Simulation summary

Formula; Functional; Remark; Result
P-4m2 InGaP2(001) [zincblende (100)] on F-43m ZnSe(100), fit 2; r2SCAN+rVV10; not checked against measurements; "valence offset (film less substrate) 0.05 eV; conduction offset (film less substrate) -0.34 eV"
Ti on AlGaAs2(001); r2SCAN with HSE06 band edges; "this method failed a lab check: a barrier's change between two contacts on one III–V crystal; this method failed a lab check: a barrier's change between two nitrides or other such compounds on Si or Ge"; "electron barrier 0.66 eV; hole barrier 1.08 eV"
Fm-3m ZrO2(110) on F-43m ZnTe(110); r2SCAN+rVV10; -; "work of separation 0.76 J/m²; shortest distance across 1.86 Å; interface dipole -1.72 eV"
Ni3B on AlP(001); r2SCAN with HSE06 band edges; this method failed its lab check; "electron barrier 0.78 eV; hole barrier 1.47 eV"
1L-α-In2Se3 (octahedral In down) contacted by AuIn2(111); r2SCAN+rVV10 with HSE06 band edges; this method failed a lab check: a barrier's change between two contacts, against spectra; "electron barrier -0.518 eV; hole barrier 2.055 eV"
Si(111)/NbGe2 interface; r²SCAN; -; interface energy 1.25 J/m²
Si(001)/Lu3Si5 interface; r2SCAN with HSE06 band edges; this method failed its lab check; "electron barrier 0.05 eV; hole barrier 1.07 eV"
rhombohedral PtCoO2(0001) on top of orthorhombic GdGaO3(001); r2SCAN+rVV10; -; "shortest distance across 1.98 Å; interface dipole 0.04 eV"